| formula | system | method | nearest surface Co distance from adsorbate Al [Å] | shortest bond between an Al atom of the adsorbate and an Al atom of the surface [Å] | nearest surface Al distance from adsorbate N [Å] | nearest surface Co distance from adsorbate N [Å] | length of the longest Al-N bond within the adsorbed species [Å] | length of the longest C-N bond within the adsorbed species [Å] |
|---|---|---|---|---|---|---|---|---|
| Al(N(CH3)2)2(Me-amd)* on Al–Co-terminated CoAl(110) | Me-amd: N,N'-dimethylacetamidinate | rev-vdW-DF2 | 2.37 | 2.77 | 2.07 | 2.00 | 2.10 | 1.48 |